First-principles data

initially bare Mo(100), then modified (added N: 5.1 per nm²), recoil ejection of Mo from the surface, kick along the outward normal to the Mo atom, which has 9 Mo-Mo and 2 Mo-N bonds to the surface and lies 0.44 Å below the highest atom, 0.79 nm² cell at 0 K, one trajectory after a recoil of 7.589 eV by r2SCAN molecular dynamics => maximum restoring force F_max on Mo 4.02 eV/Å, outward normal displacement of Mo at peak force 0.47 Å, off-normal flight angle at the point of Mo escape 51 deg, lateral KE of the ejected Mo as it comes clear 0.18 eV, kinetic energy in the slab upon escape of the molybdenum atom 0.29 eV, max. displacement in the slab as the Mo gets clear 0.33 Å